PET-MAD-S 1.6 (machine-learned potential) gives zirconium on the hafnium site in C1 Hf2 N3 Ta2 (P-6m2) (1 of 8 replaced) a substitutional energy of -0.12 eV.
HSE06@PBE predicts that an ultrathin sheet of indium gallium selenide InGa3Se4 (Cm) (number of layers: 2) (remark: doubtful) has a valence band maximum below the vacuum level of 6.01 eV.
DFT (PBEsol) gives a neutral C interstitial in MgAg (R-3m) (32-atom cell, Mg-rich) a ΔE_f of 2.55 eV.
DFT (r2SCAN) predicts that gallium on the germanium site in Ge1 O6 Si2 (C2) (1 of 4 replaced) (remark: doubtful: it includes the strain energy of another functional's geometry) has a substitutional energy of 2.24 eV.
DFT (r2SCAN) predicts that ScInO3 (R32) has a calculated bandgap of 3.32 eV.
DFT (PBE) predicts that the (0001) face of Pt-Au-Cu compound PtAu2Cu9 (P-3m1) (6.4-Å-thick slab) (remark: doubtful) has a density of electronic states g(E) within roughly 0.2 eV on either side of the Fermi level of 0.456 states/eV per atom.
DFT (PBE) predicts that the (11-20) face of magnesium zinc oxide MgZn3O4 (R-3m) (6.1-Å-thick slab) has a valence band maximum below the vacuum level of 5.07 eV.
PBE+U gives the (110) chalcopyrite CGSe surface (10.0-Å-thick slab) a calculated bandgap of 1.45 eV. In the lab, bulk CuGaSe2 (chalcopyrite, I-42d) shows a band gap of 1.65 eV (direct).